Computed values

Ni7Pt3 (Pmm2) was studied in r2SCAN, where its elastic modulus c11 equals 368 GPa, its elastic modulus c12 equals 172 GPa, its elastic modulus c13 equals 152 GPa, its elastic modulus c22 equals 258 GPa, its elastic modulus c23 equals 205 GPa and its elastic modulus c33 equals 324 GPa.